{"formula": "the transition state of the gas-phase protolysis Al(CH3)2Cl + HCOOH → Al(HCOO)(CH3)2 + HCl", "case": "singlet path", "xc": "ωB97X-D3(BJ)", "incipient H–Cl bond distance [Å]": 1.30, "forming-bond H-Cl Mayer BO": 0.91}